Calculated properties

amorphous InGaZnO4, Zn atom (bonded to 4 O; to 5 O without the defect; 2.35 Å from the defect) at an O vacancy holding one H (charge -1; as H on metal; the missing O was bonded to 1 In and 2 Zn; nearest metals Zn at 1.9 Å, In at 2.2 Å, Zn at 2.4 Å, Ga at 3.0 Å and Zn at 3.5 Å)
functional: r²SCAN
remark: such values missed their lab check; a learned potential made the glass; metals trap two of the electrons, and in HSE06 such forms are almost never as stable as charge +1
quadrupole coupling C_Q of ⁶⁷Zn: -14.8 MHz
field-gradient asymmetry η: 0.82